Formula; Symmetry; Functional; Theoretical direct band gap [eV]
Ba2HfOS3; Cmcm; r²SCAN; 1.71
beta-potassium silanide; Pnma; HSE06; 2.84
calcium metavanadate; Pbcn; HSE06; 3.89
Sc3Zr3Si2P4S24Cl; P1; HSE06; 2.20